First-principles data

crystal  symmetry  system  theory  mean atomic volume [Å^3/atom]
monoclinic K2MgSn  P21/m  no spin  r²SCAN  37.1